Simulation summary

r2SCAN ΔSCF on r2SCAN+rVV10 geometries gives a C atom (in C4H8O; bonded to H, C and O, and to O of the surface) of reacted butanal (turned into C4H9O2 (with OH from the slab, on Ti)) on O-terminated TiN(111) (1 ML of O on the sites of the next N layer, with H on one third of the O atoms) (adsorbate coverage of 1.08 per nm²) (remark: not checked against measurements; an idealized termination; other products may be lower) a core-level C 1s binding-energy shift (relative to C bonded to H, O and C in gaseous butanal, after adding the adsorbate-free surface's work function) of -2.58 eV, an initial-state part of the C 1s shift (relative to C bonded to H, O and C in gaseous butanal, after adding the adsorbate-free surface's work function) of 0.08 eV and a final-state (screening) part of the C 1s shift (relative to C bonded to H, O and C in gaseous butanal, after adding the adsorbate-free surface's work function) of -2.66 eV.
rev-vdW-DF2 gives surface-bound CN on the mixed Hf/N-terminated (100) plane of HfN (1.03 nm² surface supercell) a WF at 4.9 per nm² of 5.39 eV, a mean net charge per adsorbate from Bader analysis, coverage 4.9 per nm² of -0.76 e, a WF at 5.8 per nm² of 5.57 eV, a mean net charge per adsorbate from Bader analysis, coverage 5.8 per nm² of -0.74 e, a WF at 6.8 per nm² of 6.25 eV and a mean net charge per adsorbate from Bader analysis, coverage 6.8 per nm² of -0.71 e.